Crystal, Symmetry, System, Theory, Remark, Result
Co4ZnPb, "P-6m2, hexagonal", -, DFT-PBE, -, magnetic moment 0.88 μB/atom
MoWO6, "Amm2, orthorhombic", +1.6% biaxial strain parallel to (001), DFT-PBE, -, calculated band gap 1.20 eV
TiAlNb5Ru7, "Amm2, orthorhombic", -, PET-OMat-S (machine-learned potential), -, volume 15.6 Å³/atom
CsRbTiCl6, F-43m, -, DFT-PBE, doubtful, hole mass (harmonic mean over directions) 2.190 m_e
MgZnO2, "R3m, rhombohedral", -1% biaxial strain parallel to (10-10), DFT-PBE, -, lattice constant c 15.75 Å; density 4.158 g/cm³; mean distance to the nearest neighbour 1.983 Å; shortest distance from Mg to its first shell of neighbours 1.979 Å; longest distance from Mg to its first shell of neighbours 1.982 Å; strain normal to the (10-10) plane 0.964 %
LaAuO2, "R-3m, rhombohedral", under 10 GPa pressure, DFT-PBEsol, -, static dielectric constant 11.9
KNa2AsO4, "I-42m, tetragonal", -, DFT-PBEsol, -, volume 15.0 Å³/atom
HfTi4Cr2N7, R3m, -, DFT-PBEsol, doubtful: it includes the strain energy of another functional's geometry, formation energy -1.51 eV/atom
CsPbClBr2, "P4/mmm, tetragonal", -, PBE+D3(BJ), -, formation energy -1.54 eV/atom
Hf4TiN5, "I4/mmm, tetragonal", -0.5% biaxial strain parallel to (001), DFT (r2SCAN), -, calculated band gap 0.00 eV
Nb6AlSb, Pm-3, -, DFT-PBEsol, -, formation energy -0.25 eV/atom
PtCu2Al, C2/m, -1% uniaxial strain along [100], DFT-PBE, -, volume 13.5 Å³/atom
SrZn2Ag, "P4/mmm, tetragonal", -, PET-OMat-S (machine-learned potential), -, lowest optical phonon at the zone centre (negative if imaginary) 78.85 cm⁻¹
PbZr2CGe2, "I-4m2, tetragonal", -, DFT (r2SCAN), doubtful: it includes the strain energy of another functional's geometry, formation energy 0.02 eV/atom
zinc silicon nitride, "P3m1, trigonal", +3.6% biaxial strain parallel to (0001), PBE+D3, -, volume 11.2 Å³/atom
Hf3C2, P63/mmc, -, DFT (r2SCAN), -, volume 15.1 Å³/atom